With GGA-PBEsol, we obtain for tetragonal Tl$_{2}$MnSiSe$_{4}$(100) [I$\bar{4}$2m] (slab thickness = 4.0 Å) (remark: not the ground state) an EA of 4.67 eV.
Calculations on monoclinic In$_{3}$GaAl$_{2}$N$_{6}$(100) [C2] (slab thickness = 14.9 Å) with rev-vdW-DF2 yield an EA of 4.59 eV.